Relaxed structures from a DFT study of interstitial H in amorphous In-Y oxide (In:Y = 5:1)

They can include metastable forms and reference structures, such as a clean host or a free molecule. Learned potentials proposed many of the starting structures, and made any amorphous part.

A periodic cell (HIn50O90Y10, charge -1), relaxed in HSE06:
151
Lattice="12.6738 0 0 0 12.6738 0 0 0 12.6738" pbc="T T T"
In 10.991 11.741 0.09
In 10.917 8.457 0.218
O 5.123 1.283 0.28
In 10.321 5.405 0.519
O 0.444 11.18 0.651
O 3.966 6.776 0.926
O 8.24 1.962 1.052
O 7.219 7.479 1.084
O 5.835 4.237 1.228
In 1.055 0.434 1.28
O 0.72 2.54 1.312
O 5.439 9.55 1.322
Y 7.692 9.816 1.329
In 10.24 2.119 1.37
In 1.842 7.429 1.432
O 9.977 10.215 1.416
O 12.544 8.386 1.566
O 2.558 9.478 1.626
O 7.497 11.952 1.635
O 11.168 0.362 1.718
O 10.236 7.143 1.764
In 3.915 4.827 1.978
O 9.072 4.737 2.109
O 3.047 12.587 2.08
O 1.767 5.468 2.193
In 7.338 3.424 2.314
In 4.285 1.49 2.42
In 5.333 7.636 2.351
Y 4.127 10.722 2.639
In 8.41 6.78 2.72
Y 0.76 10.1 2.775
O 3.173 3.154 2.985
O 6.144 1.877 3.094
In 0.918 3.697 3.088
O 0.518 12.274 3.195
O 10.697 2.561 3.328
In 7.427 0.317 3.413
O 8.034 9.45 3.521
O 4.194 6.173 3.582
Y 11.755 7.33 3.585
O 1.31 7.969 3.596
In 9.759 10.567 3.592
O 6.681 6.731 3.723
O 11.977 5.006 3.786
In 11.627 0.835 3.897
O 5.881 11.608 3.983
In 9.942 4.331 4.14
O 4.809 8.978 4.063
O 11.602 9.664 4.082
O 9.414 12.575 4.17
O 7.988 3.628 4.302
O 0.824 2.036 4.369
In 2.335 6.457 4.413
O 9.684 6.596 4.388
O 2.431 10.727 4.369
O 3.794 0.982 4.749
In 1.836 0.115 4.804
O 1.68 4.664 5.122
In 6.569 9.768 5.076
Y 5.539 6.321 5.517
O 7.096 1.096 5.588
Y 2.993 2.978 5.562
O 4.86 4.142 5.607
O 12.385 7.058 5.747
In 3.381 9.405 5.68
O 12.334 12.49 5.684
In 5.27 12.578 5.773
In 6.727 3.232 5.899
In 12.416 4.954 5.996
In 11.774 10.542 5.991
O 9.761 10.616 5.997
O 3.365 7.327 6.069
O 10.251 4.678 6.28
In 8.893 6.518 6.296
O 7.264 8.189 6.346
In 8.725 0.006 6.446
O 4.91 10.542 6.477
O 7.265 5.301 6.558
O 7.338 11.094 6.649
O 1.947 1.009 6.802
H 2.407 10.35 7.126
O 12.327 3.144 7.159
O 10.253 1.226 7.312
In 12.532 1.029 7.424
In 8.694 9.466 7.457
In 0.168 7.702 7.637
O 12.649 9.757 7.574
O 5.027 0.465 7.795
O 2.783 3.524 7.837
O 0.854 5.697 7.847
O 9.756 7.624 7.785
O 6.483 3.132 8.007
In 10.314 3.395 8.014
Y 3.054 6.144 8.071
O 5.216 6.472 8.058
In 3.194 1.49 8.486
In 6.058 11.3 8.512
O 7.928 0.204 8.564
In 6.782 5.068 8.704
O 2.047 8.051 8.656
In 0.887 3.857 8.803
In 2.631 10.106 8.923
O 9.851 10.544 8.982
O 11.963 12.245 8.993
O 8.829 4.507 9.072
In 5.982 8.108 9.055
O 7.334 9.691 9.118
In 6.345 1.512 9.245
In 9.886 0.118 9.389
O 0.675 1.862 9.382
O 4.664 9.814 9.416
O 11.474 4.565 9.497
O 11.903 7.802 9.532
In 11.842 10.012 9.521
O 2.758 12.384 9.543
O 7.597 6.84 9.591
Y 9.94 6.536 9.831
O 10.101 2.157 9.901
O 4.387 2.103 10.217
O 2.754 5.812 10.164
O 1.101 10.459 10.379
In 0.855 12.672 10.45
O 5.915 12.392 10.475
Y 0.675 6.524 10.678
In 8.797 10.089 10.75
In 11.851 2.701 10.923
In 8.825 3.475 10.944
O 5.905 5.061 10.995
O 7.183 2.283 11.094
O 0.787 4.084 11.083
O 5.45 7.809 11.186
In 4.018 0.262 11.341
O 9.271 12.201 11.417
O 9.097 8.157 11.525
O 11.079 10.044 11.501
In 4.126 6.121 11.599
O 8.844 5.381 11.727
In 7.302 6.786 11.747
O 12.057 0.727 11.757
In 5.227 9.791 11.764
O 11.496 6.552 11.93
In 5.431 3.213 11.995
O 1.714 7.855 12.037
O 7.156 10.493 11.982
O 3.609 10.959 12.025
O 2.119 0.974 12.07
In 1.801 9.938 12.324
Y 7.293 0.272 12.389
In 1.94 3.029 12.374
O 10.582 3.416 12.472
O 3.576 4.163 12.575

A periodic cell (HIn50O90Y10, charge -1), relaxed in r2SCAN:
151
Lattice="12.6738 0 0 0 12.6738 0 0 0 12.6738" pbc="T T T"
In 10.941 8.419 0.144
O 5.196 1.282 0.353
In 10.372 5.378 0.569
O 0.515 11.213 0.622
O 8.421 2.012 0.885
O 3.923 6.731 0.865
O 7.205 7.408 1.054
O 9.922 10.145 1.084
O 5.897 4.24 1.227
In 10.449 1.948 1.323
Y 7.695 9.711 1.347
In 1.269 0.375 1.387
O 0.627 2.439 1.377
In 1.791 7.387 1.386
O 5.447 9.507 1.425
O 12.528 8.393 1.514
O 2.562 9.416 1.58
O 10.23 7.141 1.749
O 7.794 11.946 1.781
O 10.953 0.018 1.891
In 3.924 4.736 1.935
O 3.206 12.42 2.019
O 9.075 4.714 2.132
In 7.427 3.33 2.248
O 1.771 5.373 2.167
In 5.33 7.544 2.242
In 4.313 1.376 2.512
In 8.417 6.708 2.697
Y 0.74 10.101 2.75
Y 4.097 10.574 2.814
O 3.154 3.054 2.948
In 9.821 11.074 3.017
O 6.188 1.86 3.079
In 0.763 3.67 3.123
O 10.925 2.581 3.234
O 0.673 12.325 3.291
O 4.271 6.133 3.479
O 1.253 7.888 3.53
O 8.262 9.647 3.484
In 7.37 0.27 3.586
Y 11.655 7.452 3.619
O 6.734 7.034 3.745
O 11.95 5.083 3.784
O 11.445 9.912 3.857
In 11.774 0.862 4.05
O 5.832 11.541 4.031
In 9.972 4.274 4.135
O 9.433 0.098 4.285
O 8.032 3.5 4.293
In 2.33 6.346 4.266
O 2.336 10.436 4.332
O 9.665 6.522 4.373
O 4.846 8.945 4.443
O 0.814 2.107 4.517
O 3.718 0.82 4.752
In 6.803 9.676 4.989
O 1.657 4.638 5.149
In 1.885 12.361 5.198
Y 2.849 2.826 5.476
Y 5.551 6.397 5.471
O 4.759 4.172 5.635
O 6.954 1.072 5.659
O 12.417 7.091 5.725
In 3.218 9.195 5.847
O 12.28 12.368 5.783
In 6.638 3.248 5.854
O 3.381 7.03 5.943
In 11.282 10.442 5.936
In 5.101 12.414 5.941
In 12.422 5.021 6.03
H 10.423 8.798 6.117
O 10.269 4.661 6.289
In 8.951 6.506 6.304
O 9.26 10.957 6.322
O 7.412 8.184 6.389
In 8.685 0.237 6.476
O 7.275 5.292 6.491
O 6.348 10.896 6.697
O 3.312 11.147 6.722
O 1.905 1.062 6.88
O 12.351 3.185 7.205
O 10.266 1.322 7.385
O 12.65 9.958 7.423
In 12.508 1.03 7.47
In 0.379 7.898 7.501
In 8.85 9.319 7.579
O 2.793 3.544 7.84
Y 3.201 5.799 7.825
O 2.409 8.626 7.796
O 5.007 0.547 7.915
O 0.937 5.822 7.901
O 6.482 3.17 7.989
O 5.266 6.52 7.986
O 9.738 7.416 7.967
In 10.315 3.427 8.058
O 7.906 0.185 8.546
In 3.215 1.566 8.542
In 6.841 5.098 8.662
In 2.797 10.516 8.733
In 6.219 11.371 8.741
In 0.892 3.904 8.805
In 5.984 8.145 9.047
O 9.929 10.538 9.037
O 11.994 12.321 9.093
O 8.845 4.478 9.168
O 7.445 9.668 9.178
In 6.33 1.59 9.273
In 9.896 0.102 9.4
O 12.142 7.869 9.434
O 4.742 9.906 9.417
In 11.97 10.052 9.431
O 0.712 1.912 9.464
O 11.53 4.596 9.538
O 7.58 6.834 9.619
O 2.791 12.502 9.626
O 2.787 6.019 9.949
Y 9.961 6.473 9.908
O 10.118 2.146 9.967
O 4.397 2.165 10.294
O 1.229 10.504 10.297
In 0.875 0.038 10.556
Y 0.655 6.449 10.616
O 5.979 12.453 10.585
In 8.881 10.065 10.822
In 11.891 2.744 10.925
O 5.864 5.078 10.983
O 7.174 2.263 11.115
In 8.848 3.408 11.084
O 0.855 4.135 11.128
O 5.438 7.838 11.181
In 4.067 0.305 11.438
O 11.231 10.005 11.417
O 9.301 12.187 11.41
In 4.058 6.164 11.516
O 9.123 8.11 11.526
In 7.261 6.712 11.732
O 8.843 5.335 11.81
In 5.238 9.813 11.772
O 12.045 0.799 11.896
O 11.493 6.515 11.885
In 5.433 3.229 12.006
O 1.726 7.801 11.971
O 7.171 10.513 12.042
O 3.628 10.982 12.016
O 2.153 0.998 12.148
In 1.839 9.898 12.262
Y 7.366 0.266 12.474
In 1.893 3.051 12.502
O 10.705 3.416 12.537
O 3.561 4.173 12.535
In 11.087 11.691 12.669

A periodic cell (HIn50O90Y10, charge -1), relaxed in HSE06:
151
Lattice="12.6738 0 0 0 12.6738 0 0 0 12.6738" pbc="T T T"
In 11.092 11.688 0.002
In 10.936 8.406 0.162
O 5.182 1.285 0.331
In 10.366 5.344 0.547
O 0.521 11.217 0.652
O 3.916 6.726 0.842
O 8.354 1.982 0.94
O 7.231 7.411 1.031
O 9.9 10.141 1.103
O 5.874 4.227 1.253
In 1.316 0.363 1.381
In 10.351 1.933 1.37
O 0.72 2.43 1.38
In 1.783 7.406 1.395
O 5.429 9.48 1.449
Y 7.668 9.753 1.376
O 12.507 8.395 1.551
O 2.548 9.427 1.59
O 10.237 7.097 1.736
O 7.687 11.945 1.736
O 10.934 0.018 1.886
In 3.908 4.741 1.929
O 3.244 12.413 2.027
O 9.07 4.688 2.119
O 1.783 5.396 2.164
In 5.357 7.502 2.187
In 7.394 3.327 2.276
In 4.312 1.383 2.517
In 8.423 6.677 2.674
Y 0.74 10.098 2.768
Y 4.093 10.554 2.843
O 3.188 3.07 2.973
In 9.841 11.058 3.037
O 6.176 1.839 3.093
In 0.81 3.697 3.096
O 10.872 2.535 3.264
O 0.715 12.333 3.291
O 4.268 6.155 3.458
O 1.252 7.875 3.535
O 8.233 9.71 3.502
In 7.338 0.234 3.565
Y 11.664 7.424 3.614
O 6.733 7.011 3.704
O 11.95 5.056 3.765
O 11.454 9.923 3.88
In 11.855 0.887 4.029
In 9.967 4.266 4.131
O 5.797 11.544 4.05
O 9.341 0.045 4.267
O 8.01 3.543 4.295
In 2.353 6.364 4.278
O 9.666 6.517 4.35
O 2.336 10.426 4.353
O 0.829 2.156 4.491
O 4.857 8.952 4.514
O 3.707 0.829 4.779
In 6.795 9.702 5.016
O 1.666 4.656 5.132
In 1.915 12.345 5.23
Y 5.547 6.407 5.444
Y 2.846 2.84 5.466
O 4.767 4.182 5.637
O 6.952 1.098 5.667
O 12.405 7.078 5.732
O 12.293 12.387 5.763
In 6.634 3.261 5.854
In 3.23 9.203 5.875
In 11.289 10.457 5.949
In 12.43 5.012 6.003
O 3.391 7.026 5.961
In 5.115 12.447 5.952
H 10.387 8.812 6.102
O 10.279 4.664 6.266
In 8.966 6.532 6.278
O 7.453 8.215 6.371
O 9.322 11.006 6.417
In 8.673 0.256 6.47
O 7.282 5.328 6.467
O 6.382 10.953 6.7
O 3.319 11.157 6.733
O 1.888 1.073 6.879
O 12.355 3.194 7.186
O 10.258 1.349 7.363
O 12.605 9.926 7.442
In 12.492 1.039 7.46
In 0.372 7.884 7.505
In 8.879 9.322 7.589
Y 3.207 5.799 7.846
O 2.386 8.658 7.784
O 5.007 0.576 7.914
O 2.784 3.55 7.856
O 0.956 5.819 7.902
O 6.503 3.191 7.99
In 10.327 3.431 8.033
O 5.271 6.532 7.999
O 9.733 7.403 7.963
In 3.216 1.572 8.53
O 7.913 0.201 8.555
In 6.872 5.126 8.603
In 2.814 10.522 8.742
In 6.244 11.373 8.746
In 0.87 3.905 8.799
O 8.859 4.487 9.127
In 5.99 8.148 9.068
O 9.937 10.511 9.091
O 11.977 12.321 9.062
O 7.452 9.662 9.167
In 6.326 1.604 9.267
In 9.892 0.086 9.405
O 12.158 7.85 9.441
O 4.756 9.91 9.395
O 0.681 1.919 9.454
O 11.523 4.573 9.531
In 11.971 10.034 9.457
O 7.576 6.824 9.621
O 2.784 12.512 9.607
Y 9.974 6.474 9.898
O 10.113 2.137 9.957
O 2.794 6.048 9.971
O 4.399 2.161 10.285
O 1.23 10.518 10.291
In 0.867 0.041 10.516
Y 0.663 6.455 10.645
O 5.979 12.46 10.571
In 8.872 10.05 10.841
In 11.873 2.724 10.933
In 8.841 3.42 11.012
O 5.878 5.079 11.039
O 7.178 2.277 11.108
O 0.84 4.118 11.122
O 5.447 7.838 11.184
In 4.07 0.299 11.416
O 9.3 12.167 11.417
In 4.087 6.139 11.514
O 9.153 8.097 11.5
O 11.267 9.992 11.457
In 7.282 6.705 11.721
O 8.858 5.319 11.779
In 5.232 9.793 11.794
O 12.055 0.764 11.853
O 11.497 6.498 11.895
In 5.439 3.222 12.021
O 1.67 7.835 12
O 7.156 10.483 12.037
O 3.628 10.964 11.981
O 2.159 0.974 12.126
In 1.825 9.92 12.268
In 1.909 3.02 12.45
Y 7.348 0.267 12.459
O 3.559 4.154 12.537
O 10.682 3.365 12.558

A periodic cell (HIn50O90Y10, charge -1), relaxed in r2SCAN:
151
Lattice="12.6738 0 0 0 12.6738 0 0 0 12.6738" pbc="T T T"
In 11.078 11.722 0.024
In 1.769 3.323 0.066
In 10.931 8.437 0.127
O 5.236 1.238 0.369
In 10.292 5.377 0.55
O 0.494 11.236 0.675
O 3.929 6.736 0.895
O 7.147 7.347 1.092
Y 7.762 9.572 1.132
O 9.995 10.151 1.1
O 5.836 4.246 1.233
In 1.264 0.427 1.345
O 5.481 9.506 1.271
O 8.254 1.801 1.425
In 10.332 1.978 1.429
O 0.432 2.408 1.428
In 1.815 7.314 1.363
O 12.542 8.449 1.459
O 1.599 5.132 1.605
O 2.592 9.419 1.594
O 10.209 7.156 1.729
O 7.855 11.778 1.756
O 10.931 0.049 1.93
In 3.882 4.793 1.97
O 3.205 12.469 1.981
O 9.059 4.753 2.14
In 5.301 7.559 2.329
In 7.318 3.502 2.399
In 4.303 1.425 2.496
Y 4.196 10.628 2.681
In 8.399 6.848 2.778
Y 0.822 10.098 2.765
O 3.072 3.073 2.851
In 9.749 10.977 2.994
In 0.811 3.723 3.103
O 6.094 1.969 3.238
In 7.512 0.465 3.339
O 10.822 2.564 3.342
O 8.273 9.325 3.335
O 0.705 12.314 3.286
O 1.219 7.815 3.37
O 3.952 6.217 3.537
Y 11.664 7.429 3.501
O 11.951 5.101 3.746
O 6.617 6.457 3.653
O 11.46 9.815 3.907
O 5.968 11.631 3.928
In 11.829 0.897 3.987
In 9.97 4.33 4.119
O 5.08 8.9 4.071
O 2.552 10.524 4.319
O 9.388 12.607 4.3
O 8.051 3.595 4.362
O 9.698 6.608 4.406
O 0.843 2.145 4.501
In 2.195 6.651 4.651
O 3.751 0.875 4.768
In 6.885 9.751 4.879
O 1.661 4.707 5.048
In 1.922 12.446 5.141
Y 2.853 2.911 5.537
O 4.798 4.118 5.545
Y 5.449 6.281 5.456
O 7.116 1.171 5.616
O 12.625 7.098 5.645
In 11.402 10.602 5.829
O 12.348 12.447 5.751
In 5.376 12.621 5.758
In 6.682 3.256 5.899
In 3.758 9.545 5.906
In 12.427 4.977 5.992
O 3.45 7.349 6.106
O 9.412 10.672 6.184
O 10.28 4.692 6.276
In 8.87 6.467 6.293
O 7.416 8.214 6.296
In 8.638 12.67 6.46
O 7.203 5.308 6.563
O 6.779 11.154 6.577
O 1.945 1.124 6.86
O 2.1 10.903 7.025
H 1.2 10.482 7.05
O 12.343 3.173 7.196
O 10.252 1.204 7.347
O 12.412 9.789 7.381
In 12.541 1.041 7.481
In 0.171 7.77 7.597
In 8.751 9.306 7.604
O 4.997 0.453 7.814
O 9.883 7.52 7.759
O 2.787 3.592 7.85
O 0.838 5.75 7.856
O 6.457 3.14 8.03
In 10.325 3.385 8.001
Y 3.05 6.216 8.06
O 5.219 6.483 8.083
In 3.25 1.573 8.524
O 2.089 8.252 8.505
O 7.907 0.163 8.557
In 6.763 5.087 8.722
In 6.145 11.394 8.671
In 0.913 3.899 8.844
O 8.822 4.5 9.041
In 2.699 10.289 8.987
O 9.864 10.562 8.995
In 5.962 8.141 9.056
O 12.008 12.276 9.059
O 7.37 9.7 9.152
In 6.353 1.558 9.307
In 9.91 0.136 9.371
O 0.628 1.918 9.449
O 4.717 9.903 9.413
O 11.463 4.645 9.507
O 11.94 7.847 9.518
In 11.897 10.067 9.453
O 7.643 6.891 9.564
O 2.79 12.507 9.645
Y 9.999 6.456 9.802
O 10.134 2.182 9.895
O 2.707 5.848 10.132
O 4.459 2.161 10.263
O 1.112 10.529 10.393
O 5.936 12.475 10.549
In 0.892 0.085 10.556
Y 0.622 6.493 10.677
In 8.835 10.157 10.792
In 8.836 3.483 10.93
In 11.857 2.722 10.98
O 5.939 5.055 10.962
O 7.25 2.249 11.209
O 0.731 4.146 11.17
O 5.417 7.813 11.161
O 11.126 10.037 11.401
O 9.297 12.252 11.408
In 4.011 0.35 11.456
In 4.106 6.085 11.568
O 8.862 5.397 11.698
In 7.272 6.755 11.721
O 8.927 8.291 11.748
In 5.189 9.806 11.784
O 12.034 0.764 11.854
O 11.406 6.532 11.871
In 5.447 3.195 12.029
O 1.702 7.834 11.983
O 7.114 10.595 11.975
O 3.56 10.987 11.96
O 2.135 1.183 12.177
In 1.787 9.905 12.33
Y 7.34 0.222 12.498
O 10.5 3.344 12.529
O 3.614 4.142 12.513

A periodic cell (HIn50O90Y10, charge -1), relaxed in HSE06:
151
Lattice="12.6738 0 0 0 12.6738 0 0 0 12.6738" pbc="T T T"
In 1.8 3.286 0.041
In 11.08 11.716 0.03
In 10.918 8.419 0.151
O 5.216 1.26 0.329
In 10.306 5.341 0.543
O 0.501 11.24 0.7
O 3.934 6.75 0.881
O 7.189 7.415 1.062
O 9.916 10.151 1.099
O 5.843 4.216 1.241
In 1.31 0.41 1.341
O 8.255 1.831 1.286
O 5.427 9.513 1.278
Y 7.671 9.684 1.263
In 10.298 1.947 1.429
O 0.515 2.395 1.448
In 1.794 7.332 1.368
O 12.487 8.461 1.527
O 1.622 5.16 1.603
O 2.558 9.425 1.605
O 10.204 7.114 1.728
O 7.69 11.843 1.69
O 10.916 0.025 1.936
In 3.9 4.804 1.939
O 3.242 12.475 1.978
O 9.064 4.711 2.127
In 5.298 7.573 2.317
In 4.316 1.445 2.445
In 7.334 3.432 2.366
In 8.391 6.747 2.716
Y 4.164 10.621 2.715
O 3.114 3.087 2.821
Y 0.81 10.092 2.784
In 9.809 10.966 3.027
In 0.866 3.773 3.077
O 6.112 1.912 3.196
O 10.764 2.506 3.349
O 0.755 12.328 3.298
In 7.432 0.366 3.364
O 1.208 7.79 3.382
O 8.268 9.469 3.4
O 3.973 6.207 3.512
Y 11.649 7.406 3.518
O 6.615 6.513 3.629
O 11.94 5.072 3.737
In 11.944 0.962 3.958
O 11.468 9.842 3.953
O 5.899 11.613 3.971
In 9.963 4.301 4.125
O 5.086 8.904 4.056
O 8.021 3.621 4.338
O 2.537 10.502 4.338
O 9.248 12.539 4.292
O 9.666 6.587 4.377
O 0.863 2.23 4.486
In 2.233 6.644 4.626
O 3.734 0.871 4.812
In 6.86 9.756 4.925
O 1.673 4.728 5.038
In 1.948 12.401 5.196
Y 5.444 6.234 5.423
Y 2.843 2.91 5.544
O 4.811 4.095 5.529
O 7.084 1.188 5.649
O 12.564 7.087 5.661
O 12.333 12.492 5.727
In 5.36 12.636 5.788
In 6.693 3.264 5.902
In 3.786 9.527 5.928
In 11.418 10.645 5.867
In 12.432 4.975 5.971
O 3.48 7.313 6.08
O 10.28 4.687 6.263
In 8.881 6.485 6.279
O 7.474 8.248 6.305
O 9.46 10.736 6.293
In 8.621 0.02 6.468
O 7.21 5.329 6.548
O 6.773 11.18 6.584
O 1.914 1.125 6.858
O 2.042 10.942 7.042
H 1.165 10.49 7.081
O 12.335 3.184 7.181
O 10.236 1.225 7.361
O 12.384 9.775 7.402
In 12.516 1.053 7.482
In 0.152 7.76 7.6
In 8.787 9.313 7.63
O 4.99 0.448 7.835
O 0.87 5.753 7.845
O 9.873 7.508 7.775
O 2.776 3.553 7.852
O 6.484 3.152 8.029
In 10.335 3.409 8.014
Y 3.041 6.316 8.084
O 5.216 6.491 8.099
O 2.096 8.307 8.429
In 3.24 1.564 8.515
O 7.906 0.165 8.569
In 6.777 5.096 8.703
In 6.165 11.384 8.677
In 0.907 3.898 8.817
In 2.709 10.32 8.97
O 11.994 12.274 9.047
O 8.838 4.51 9.053
In 5.973 8.144 9.06
O 7.377 9.692 9.143
O 9.88 10.537 9.057
In 6.343 1.558 9.288
In 9.905 0.127 9.382
O 0.601 1.923 9.437
O 4.718 9.905 9.395
O 11.492 4.626 9.518
O 11.964 7.828 9.528
In 11.906 10.051 9.484
O 7.625 6.87 9.557
O 2.775 12.519 9.64
Y 9.977 6.499 9.836
O 10.133 2.176 9.907
O 4.462 2.145 10.244
O 2.712 5.94 10.157
O 1.125 10.541 10.382
In 0.876 0.09 10.531
O 5.938 12.457 10.551
Y 0.605 6.463 10.718
In 8.859 10.113 10.827
In 8.841 3.473 10.924
In 11.86 2.723 10.971
O 5.944 5.066 10.983
O 7.237 2.264 11.161
O 0.76 4.119 11.168
O 5.442 7.823 11.162
In 4.014 0.342 11.432
O 9.303 12.223 11.412
O 9.088 8.155 11.527
O 11.178 10.027 11.453
In 4.138 6.086 11.565
O 8.854 5.362 11.721
In 7.304 6.768 11.709
O 12.038 0.751 11.841
In 5.2 9.802 11.784
O 11.436 6.502 11.919
O 3.567 10.97 11.931
In 5.453 3.2 12.011
O 1.615 7.866 12.019
O 7.143 10.516 11.971
O 2.144 1.16 12.164
In 1.783 9.925 12.33
Y 7.334 0.238 12.449
O 10.54 3.322 12.545
O 3.621 4.143 12.501

A periodic cell (In50O90Y10), relaxed in r2SCAN:
150
Lattice="12.6738 0 0 0 12.6738 0 0 0 12.6738" pbc="T T T"
In 1.778 3.277 0.04
In 10.941 8.41 0.116
O 5.252 1.204 0.349
In 10.286 5.342 0.558
O 0.506 11.216 0.659
O 3.928 6.708 0.892
O 7.147 7.291 1.097
Y 7.782 9.515 1.102
O 10.002 10.123 1.07
O 5.832 4.186 1.245
In 1.274 0.398 1.347
In 1.81 7.304 1.348
O 5.498 9.436 1.276
O 8.266 1.751 1.415
In 10.352 1.927 1.411
O 0.46 2.378 1.426
O 12.531 8.427 1.475
O 1.61 5.119 1.592
O 2.591 9.405 1.559
O 10.214 7.125 1.722
O 7.873 11.733 1.739
O 10.965 0.002 1.91
O 3.229 12.472 1.936
In 3.877 4.77 1.962
O 9.045 4.725 2.156
In 5.298 7.528 2.333
In 7.332 3.439 2.394
In 4.306 1.424 2.486
Y 4.201 10.629 2.587
In 8.409 6.819 2.777
Y 0.823 10.082 2.752
O 3.076 3.059 2.867
In 9.774 10.966 2.952
In 0.819 3.729 3.079
In 7.527 0.413 3.323
O 6.103 1.912 3.252
O 10.84 2.534 3.315
O 8.299 9.283 3.302
O 0.756 12.301 3.324
O 1.239 7.817 3.366
O 3.968 6.194 3.543
Y 11.67 7.408 3.499
O 11.97 5.087 3.745
O 6.625 6.523 3.695
O 11.436 9.815 3.93
In 11.892 0.897 3.991
O 6.05 11.577 3.956
In 9.989 4.289 4.114
O 5.046 8.936 4.095
O 2.604 10.477 4.221
O 9.447 12.617 4.271
O 8.079 3.494 4.371
O 9.712 6.568 4.398
O 0.804 2.226 4.534
In 2.21 6.663 4.657
O 3.716 0.807 4.751
In 6.918 9.681 4.841
O 1.723 4.727 5.086
In 1.952 12.283 5.253
Y 2.83 2.856 5.52
O 4.825 4.03 5.519
Y 5.451 6.177 5.46
O 7.104 1.04 5.618
O 12.665 7.063 5.63
In 3.766 9.503 5.749
In 5.311 12.574 5.734
In 11.296 10.604 5.849
O 12.317 12.417 5.769
In 6.7 3.179 5.896
In 12.465 4.94 5.983
O 3.526 7.419 6.086
O 9.217 10.71 6.174
O 10.304 4.668 6.265
In 8.888 6.426 6.283
O 7.479 8.199 6.279
In 8.799 0.141 6.387
O 7.219 5.264 6.548
O 5.685 10.571 6.523
O 1.922 1.058 6.863
O 2.768 10.918 6.866
O 12.367 3.175 7.219
O 10.286 1.258 7.348
O 12.298 9.769 7.376
In 12.54 1.036 7.488
In 0.099 7.768 7.575
In 8.777 9.248 7.628
O 9.916 7.475 7.747
O 5.027 0.464 7.784
O 2.802 3.523 7.828
O 0.836 5.747 7.893
O 6.541 3.088 8.019
In 10.351 3.417 8.02
Y 3.019 6.303 8.058
O 5.217 6.455 8.062
O 7.882 0.029 8.4
O 2.047 8.278 8.41
In 3.262 1.535 8.51
In 5.982 11.316 8.631
In 6.77 5.057 8.708
In 0.965 3.877 8.846
In 2.619 10.31 8.847
O 8.828 4.504 9.048
O 9.846 10.517 8.99
In 5.955 8.102 9.073
O 7.317 9.704 9.088
O 11.971 12.268 9.055
In 6.378 1.489 9.27
In 9.871 0.102 9.355
O 0.616 1.9 9.448
O 4.624 9.808 9.409
In 11.889 10.049 9.442
O 11.457 4.623 9.544
O 11.934 7.82 9.527
O 7.644 6.879 9.558
O 2.781 12.482 9.625
Y 9.999 6.438 9.822
O 10.107 2.15 9.879
O 2.716 5.869 10.115
O 4.482 2.12 10.243
O 1.115 10.525 10.354
In 0.88 0.075 10.55
O 5.932 12.42 10.495
Y 0.604 6.456 10.67
In 8.796 10.133 10.771
In 8.827 3.457 10.925
O 5.946 5.019 10.95
In 11.842 2.715 10.956
O 7.257 2.195 11.18
O 0.752 4.119 11.151
O 5.421 7.77 11.17
In 4.014 0.322 11.438
O 11.128 10.008 11.387
O 9.271 12.213 11.374
In 4.108 6.042 11.565
O 8.856 5.365 11.706
In 7.269 6.714 11.725
O 8.906 8.277 11.746
O 12.016 0.755 11.847
In 5.166 9.756 11.773
O 11.394 6.504 11.873
In 5.456 3.155 12.009
O 1.673 7.822 11.971
O 7.083 10.558 11.969
O 3.587 10.982 12.017
O 2.133 1.146 12.156
In 1.792 9.893 12.287
Y 7.335 0.185 12.487
O 10.5 3.317 12.527
O 3.622 4.105 12.502
In 11.085 11.693 12.667
